With HSE03, we obtain for In-site Zn in Ga₂Al₃InN₆ in Cm (1 in 4) a net spin magnetisation per cell of 1 μ_B and a largest local spin magnetic moment μ_spin of 0.277 μ_B. With PET-OMAD-S+D3(BJ) (machine-learned potential), we obtain for Bi₂Li₉Sb in Immm a G_VRH of 25.70 GPa, a VRH Young's modulus of 62.06 GPa, a highest zone-center phonon frequency of the computed cell of 422.8 1/cm, an energy of mixing ΔE_mix (reference states: Li₃Sb and Li₃Bi, both in space group Fm-3m) of 1.254 meV/atom, a ν_H of 0.207 and a polycrystalline P-wave velocity of 3.702 km s⁻¹. Calculations on a sheet of CdI2-type MgI2 in P-3m1 (3 layers) with HSE06@PBE yield an E_vac − E_CBM of 2.41 eV. With LDA, we obtain for a (001)-oriented surface of lacunar spinel Nb₄GaSe₈ (10.4 Å film) (remark: doubtful: it includes the strain energy of another functional's geometry) a γ_surf of 0.56 J/m². With MACE-MPA-0 (machine-learned potential), we obtain for neutral S on the Se site in Mo₂S₃Se in Pmn2₁ (24-atom cell, from the pure elements) (remark: doubtful: it includes the strain energy of another functional's geometry) a defect formation energy of -0.48 eV. Calculations on a (100)-oriented surface of FeTeS in Pmn2₁ (5.4 Å film) with AM05 (remark: doubtful) yield an E_vac − E_F of 4.69 eV. Calculations on Si-site P (site 5 of 6) in NbSi₆C₇ in R3m (16.7% P) with GFN1-xTB (tight binding) yield a density of electronic states g(E) within roughly 0.4 eV on either side of the Fermi level of 0.299 states/eV per atom. With PBEsol, we obtain for a neutral S monovacancy (site 2 of 4) in Sn₄S₅Se₃ in Cm (24-atom cell) an average outward relaxation of the first-neighbor shell around the defect of 0.072 angstrom and a displacement d_max of the most displaced host atom of 0.559 angstrom. With PBEsol, we obtain for Sr6Si4Sb7Se in P1 (close pair) (remark: doubtful: the reference from which the result counts may be unsound) a pair binding energy (negative = bound) of 0.710 eV. With PBE, we obtain for a freestanding sheet of VNb₃S₄Se₄ a density of electronic states g(E) within roughly 0.4 eV on either side of the Fermi level of 0.549 states/eV per atom, a spin polarization near the Fermi level of 14.90 % and a largest local spin magnetic moment μ_spin of 1.303 μ_B. Calculations on a (010)-oriented surface of Hf₂CN in Pmmn (4.6 Å film) with SevenNet-0 (machine-learned potential) yield a γ_surf of 1.36 J/m². With HSE06@PBE, we obtain for a (110)-oriented surface of orthorhombic tridymite (SiO₂) in C222₁ (4.4 Å film) an ionization energy of 9.74 eV. Experimentally, SiO2 (amorphous) has an ionisation energy of 9.4 eV.